First-principles data

HSE06 on r2SCAN+rVV10 geometries gives Sc-substituted wurtzite GaN (16.7% cation-site substitution) (Ga₄₀Sc₈N₄₈ SQS (one configuration), (0001) film strained biaxially by -2%, homogeneous +P to -P or reverse switching through the layered hexagonal structure) a calculated bandgap energy (at the transition state) of 3.4 eV. DFT (PBEsol) predicts that the band of the bend of SiH bonded to three Si (4 modes per cell) at the reacting site before the step BH3(g) → BH2* + H* (at two bonded surface atoms (bare Si and bare Si)) on otherwise hydrogen-terminated Si(110) surface (supercell cross-section 1.3 nm²) (remark: not checked against measurements; rough, from few k-points) has an IR intensity per cell summed over both in-plane directions of 1100 km/mol. transition-state theory on optB88-vdW//r2SCAN+rVV10 (no better than guessing on published processes) predicts that the initial uptake of tricarbonyl(trimethylenemethane)ruthenium after the inhibitor (tert-butyl)(dimethylamino)dimethylsilane (100 Pa; a layer with a one-molecule gap in each cell wherever it stays) on uncovered TiN(100) compared with amorphous SiO₂ having an OH density of 4.1 nm⁻² (P_prec = 10 Pa) (remark: r2SCAN+rVV10 missed its lab check on sticking probabilities; first steps on ideal surfaces, not a film's selectivity; one patch of a glass that a learned potential made; the limits are for a further step that takes 1 s or no time; the reference surface relaxed to a lower form; the slab has a lower form; this approach missed its lab check on selectivity; uptake on SiO2 is rough) has a lower limit of log10 of the uptake rate on TiN(100) over that on SiO₂ at 150 °C of 7.5, a lower limit of log10 of the uptake rate on TiN(100) over that on SiO₂ at 250 °C of 3.8, a lower limit of log10 of the uptake rate on TiN(100) over that on SiO₂ at 350 °C of 1.3, an upper end of the estimated range of log10 of the TiN(100)-to-SiO₂ uptake rate ratio at 150 °C of 11.6, an upper end of the estimated range of log10 of the TiN(100)-to-SiO₂ uptake rate ratio at 250 °C of 12.3 and an upper end of the estimated range of log10 of the TiN(100)-to-SiO₂ uptake rate ratio at 350 °C of 11.3. PBEsol on HSE06 geometries gives an aluminum monovacancy in AlN (aluminium nitride) (charge 0, spin 3/2, about C3v symmetry, nucleus: Al with 4 N at 1.86 to 1.89 Å, 1.86 Å from the atom with the most spin, mean of 6 alike) (remark: the isotropic part lacks core polarization) a ²⁷Al isotropic hyperfine coupling constant of -7.08 MHz and an axial part b of the aluminum-27 hyperfine interaction (A∥ = A_iso + 2b) of 0.37 MHz. transition-state theory on ωB97M(2)//PBE0-D3(BJ) predicts that the gas-phase reaction GaCl2(NHtBu) → GaCl2(NH2) + Me2C=CH2 (remark: not checked against measurements) has a log10 of the first-order rate coefficient at the high-pressure limit, in s⁻¹, at 200 °C of -19.2, a log10 of the first-order rate coefficient at the high-pressure limit, in s⁻¹, at 300 °C of -13.4 and a log10 of the first-order rate coefficient at the high-pressure limit, in s⁻¹, at 400 °C of -9.4. r2SCAN-D4//ωB97X-D3(BJ) predicts that the product complex of the gas-phase reaction HfCp2Cl2 + HOSiH2OSiH2OH → Hf(OSiH2OSiH2OH)CpCl2 + CpH (singlet; second reactant: a molecular model of a pair of neighbouring silanols; surface modeled: silica) (remark: not checked against measurements) has a ΔH_298 with respect to the isolated reactants of -71.1 kJ mol⁻¹. ωB97X-D3(BJ) predicts that the activated complex of the gas-phase reaction in which SiH₄ silylates Ta(CH₃)₃Cl₂ to yield Ta(SiH₃)(CH₃)₃Cl and HCl (singlet reaction channel) has a magnitude of the imaginary wavenumber of 58 1/cm and a total Hirshfeld charge of the reactant 1 fragment of 0.03 e. HISS gives In on Hf's site near the interface of amorphous HfO2 on amorphous InGaZn4O7 (5.8 Å into the amorphous HfO2 from interface 1, at a site bonded to 7 O) (remark: one site in one model; shallow levels aren't counted) a stable defect charge from VBM to CBM of amorphous InGaZn₄O₇ of -1 e. r2SCAN+rVV10 gives rs-AlN with 8.33 cation% Ca and 8.33 cation% Ge (no applied stress, one SQS realization with cell contents Al₄₀Ca₄Ge₄N₄₈) (remark: this method missed its lab check) an E − E_wz of 350.7 meV per formula unit. RPBE//rev-vdW-DF2 predicts that an adlayer of acac on Rh(211) (1.78 nm² cell, acac: acetylacetonate) (remark: not checked against measurements; a forced packing, past saturation) has an adlayer formation energy per adsorbate at 4.5 nm⁻², from CH₄(g), H₂O(g) and H₂(g) of 7.61 eV. DD-RSH-CAM gives La on Y's site in YAl3N4 [Cm] (an ordered alloy) a photoluminescence linewidth at 300 K for recombination of a conduction-band electron with the defect in charge state +1 of 0.58 eV. r2SCAN ΔSCF gives a magnesium-for-silicon substitution neighboring a carbon-for-nitrogen substitution in β-trisilicon tetranitride (charge -1, on the N site with 3 Si at 1.73 Å, atom: Mg with 3 N at 1.93 to 1.94 Å and 1 C at 2.10 Å, part of the defect) (remark: such values missed their lab check, which had only other elements; the frozen core may make Mg's shifts 10 to 20% too large) a Mg 2p binding energy minus that of magnesium substituting for silicon in charge state -2 of 0.44 eV, a Mg 2p BE shift due to initial-state effects, relative to the Mg-on-Si defect at q = -2 of 0.55 eV and a final-state screening term in ΔE_B(Mg 2p) relative to Mg_Si(q = -2) of -0.11 eV. optB88-vdW//rev-vdW-DF2 predicts that AlH(CH₃)(a) → Al(CH₃)(a) + H(a) on the Al-terminated (100) face of RuAl (remark: the same calculation in rev-vdW-DF2 missed its lab check) has a transition-state energy relative to the adsorbed reactant of 0.88 eV. r2SCAN+rVV10 gives Na-substituted wurtzite Zn₀.₆₇Mg₀.₃₃O, 4.17% on cation sites, with 2.08% of O sites vacant to compensate (zero stress, one Zn₃₀Mg₁₆Na₂O₄₇ SQS supercell, coherent switching path through the planar layered-hexagonal structure) a mean distance moved by the anions relative to the cations of 1.161 Å and an average dynamical charge per anion along the switching path of -2.01 e. PW6B95-D3(BJ)//ωB97X-D3(BJ) gives the gas-phase silylation AlCl3 + SiH4 → Al(SiH3)Cl2 + HCl (remark: not checked against measurements) a ΔH‡(298 K) relative to separated reactants on the singlet surface of 149.4 kJ mol⁻¹. hybrid DFT (HSE06) gives F migration by the interstitial mechanism in MgO [Fm-3m] (path: the lowest for long-range travel, charge -1) (remark: not checked against measurements) a ΔP_min, lowest principal value of the transition-state elastic dipole tensor less the orientational average of the ground-state one (P > 0 for expansion) of -13.4 eV, an intermediate principal component of the activation elastic dipole, saddle point minus orientation-averaged ground state (positive if it expands the crystal) of 5.0 eV and a highest principal value of the activation elastic dipole tensor (saddle point minus orientation-averaged ground state, positive for expansion) of 15.2 eV.